First-principles data

TiSi₂ in Cmcm, O interstitial (Oᵢ), most stable site, O next to 2 Si and 2 Ti by DFT (r2SCAN) → d_min(O-Si) 1.70 angstrom, d_min(O-Ti) 2.09 angstrom, d(O–nearest ideal Si site) 1.50 angstrom
RhSi in Pnma, O interstitial migration, at the highest saddle for diffusion in three dimensions, O next to 2 Si and 2 Rh by DFT (r2SCAN) → d_min(O-Si) 1.80 angstrom, d_min(O-Rh) 2.04 angstrom, d(O–nearest ideal Rh site) 1.56 angstrom, jump length λ of the oxygen atom 1.67 angstrom
Pd2Si in P-62m, O migration by the interstitial mechanism, at the highest saddle for diffusion along [001], O next to 1 Si by DFT (r2SCAN) → d_min(O-Si) 1.60 angstrom, d(O–nearest ideal Si site) 1.11 angstrom, jump length λ of the oxygen atom 1.51 angstrom
CoSi in P2₁3, O bound to the Si vacancy, O next to 1 Si and 3 Co by DFT (r2SCAN) → d_min(O-Si) 1.71 angstrom, d_min(O-Co) 1.86 angstrom, O offset from the closest perfect-lattice Si position (a vacancy) 1.13 angstrom